Computed values

Ta3WCr8 [P3m1]
functional: DFT (r2SCAN)
Ta 5d partial density of states at the Fermi level per eV per Ta atom: 0.62
W 5d partial density of states at the Fermi level per eV per W atom: 0.94
Cr 3d partial density of states at the Fermi level per eV per Cr atom: 0.96

ZnV3O8 [P21/m]
functional: r2SCAN+U
avg. Bader vol. (Zn): 9.3 Å3
avg. Bader vol. (V): 7.3 Å3
avg. Bader vol. (O): 14.9 Å3

CuAuF<sub>5</sub> [P-1, triclinic]
functional: DFT (r2SCAN)
nearest-neighbour bond length d(Cu–F): 1.86 Å
nearest-neighbour bond length d(Au–F): 1.94 Å

Ba<sub>8</sub>Nb<sub>7</sub>O<sub>24</sub> [P3m1, trigonal]
functional: hybrid DFT (HSE06)
magnitude of the largest Nb magnetic moment within atomic spheres: 0.28 Bohr magnetons

Ca<sub>3</sub>MgI<sub>2</sub>Br<sub>6</sub> [C2/m, monoclinic]
functional: r2SCAN+rVV10
energy above the ground-state hull: 44 meV atom⁻¹
E<sub>coh</sub>: 3.68 eV atom⁻¹
density ρ: 3.70 g/cc
E<sub>form</sub> (SOC): -1.987 eV atom⁻¹

Sc<sub>2</sub>GeAs [Cmcm, orthorhombic]
functional: DFT (r2SCAN)
volume-specific absorption cross-section σ<sub>abs</sub>/V of a small sphere in H₂O (400–700 nm): 12 μm²/μm³
volume-specific absorption cross-section σ<sub>abs</sub>/V of a small sphere in H₂O (700–1350 nm): 5.7 μm²/μm³

MnInBr<sub>2</sub>Cl [P2<sub>1</sub>/m, monoclinic]
functional: r2SCAN+U+rVV10
manganese 3d occupation number per atom: 5.2
normalized first moment of the occupied Mn 3d projected density of states about the VBM: -3.48 eV
indium 5s occupation number per atom: 1.9
normalized first moment of the occupied In 5s projected density of states about the VBM: -2.00 eV
indium 5p occupation number per atom: 0.8
bromine 4p occupation number per atom: 5.5

L21 Co<sub>2</sub>VSi
functional: DFT (r2SCAN)
calculated band-gap energy: 0.00 eV

Sc<sub>12</sub>Ni<sub>6</sub>P [Im-3, cubic]
functional: DFT (r2SCAN)
intraband plasma frequency: 1.68 eV
rms band velocity at the Fermi level: 1.55 ×10⁵ m/s
electrical resistivity times electron MFP: 32.2 ×10⁻¹⁶ Ω m²

EuPd<sub>2</sub>Si<sub>2</sub> [I4/mmm, tetragonal]
functional: DFT (r2SCAN)
largest spin magnetic moment in an atom-centered sphere: 6.72 Bohr magnetons

MgZr2Pt2 [P4/mbm]
functional: DFT (r2SCAN)
ε<sub>2</sub>^inter(3 eV): 15
ε<sub>2</sub>^inter(5 eV): 8.4

Mg<sub>3</sub>Pt<sub>2</sub>Cu [Cmmm, orthorhombic]
functional: DFT (r2SCAN)
bandgap calculated with spin–orbit coupling (SOC): 0.00 eV

Mn<sub>3</sub>Sb<sub>2</sub> [R-3m, rhombohedral]
functional: DFT (r2SCAN)
modulus of the Mn atomic spin moment with SO coupling: 3.77 Bohr magnetons

Mn<sub>2</sub>GaS<sub>4</sub> [Fd-3m, cubic]
functional: DFT (r2SCAN)
DOS-weighted average of E − E<sub>F</sub> over occupied S 3p states: -3.57 eV

C<sub>14</sub>H<sub>19</sub>BO<sub>4</sub> [P2<sub>1</sub>, monoclinic]
functional: r2SCAN+rVV10
conduction-band density-of-states effective mass: 11 m_e
conduction-band effective DOS at 300 K: 9.4e+20 cm^-3
energy offset of the second conduction band from the first: 0.00 eV
hole effective mass m<sub>h</sub>*: 43 m_e
density of states effective mass of holes: 22 m_e
effective valence band density of states (300 K): 2.5e+21 cm^-3

CuAgAu<sub>14</sub> [Amm2, orthorhombic]
functional: DFT (r2SCAN)
electronic DOS at the Fermi energy: 0.22 per eV per atom

Sc<sub>3</sub>Zr [P2<sub>1</sub>/m, monoclinic]
functional: DFT (r2SCAN)
C44: 38.9 GPa
C55: 41.1 GPa
C66: 39.6 GPa
C15: -0.7 GPa
C25: -6.7 GPa
C35: 1.0 GPa

YMg<sub>2</sub>Cu<sub>2</sub> [I4/mmm, tetragonal]
functional: DFT (r2SCAN)
ΔH<sub>f</sub>: -0.13 eV atom⁻¹

Ni<sub>9</sub>AlAs<sub>2</sub> [P4/mmm, tetragonal]
functional: DFT (r2SCAN)
mean atomic volume: 11.1 Å3/atom

MoNi<sub>2</sub>Pd [Pmmm, orthorhombic]
functional: DFT (r2SCAN)
Mo 4d partial density of states at the Fermi level per eV per Mo atom: 1.29
Ni 3d partial density of states at the Fermi level per eV per Ni atom: 0.72
Pd 4d partial density of states at the Fermi level per eV per Pd atom: 0.34

MnPt<sub>4</sub>Zn<sub>3</sub> [I4/mmm, tetragonal]
functional: DFT (r2SCAN)
EFG V<sub>zz</sub> (Mn): -2.45 ×10²¹ V/m²
EFG asymmetry (Mn): 0.00
size of the Mn NMR quadrupolar coupling C<sub>Q</sub>: 19.6 MHz
highest pure quadrupole resonance frequency of manganese: 5.87 MHz

IrPt<sub>2</sub>Cu [R-3m, rhombohedral]
functional: DFT (r2SCAN)
ε′(633 nm): -19
Im(ε) at 633 nm: 21

TaNi3Zn2 [P4/mmm]
functional: DFT (r2SCAN)
ε′(633 nm): -8.5
Im(ε) at 633 nm: 18

Y8NiIn3 [P63mc]
functional: DFT (r2SCAN)
ΔH<sub>f</sub>: -0.46 eV atom⁻¹